Calculated properties

When dihydrogen monoxide (H2O) in Cmc21, No. 36 is calculated with r2SCAN+D3(BJ), the calculated lowest direct band-gap energy E_dir is 6.390 eV. As measured, H2O (ice, P63/mmc) has an optical gap of 7.4 eV (ultraviolet absorption edge). We ran DFT (PBE) on LiSbTe2 in R-3m, No. 166 (-2% biaxial strain in the (0001) plane) and found that its strain along the (0001) plane normal is 1.608 %.